{"compound": "SrS₃", "space_group": "P-42₁m", "method": "r²SCAN+D3(BJ)", "mean electronic relative permittivity": 5.851, "long-wavelength refractive index (mean over directions)": 2.419}